Zr3WC4 (Pm-3m) / r2SCAN / cell volume per atom: 12 Å^3/atom
CaAsS3 (P21/c) / an optimally tuned hybrid with spin-orbit coupling / theoretical electronic band gap: 3.6 eV
Y2Cu3 (Cmcm) / r2SCAN / elastic shear modulus: 18 GPa / Young's modulus (Y): 50 GPa
clinopyroxene calcium magnesium metasilicate / r²SCAN+U, scaled to measurement / Mn²⁺ emission energy (r2SCAN+U): 1.82 eV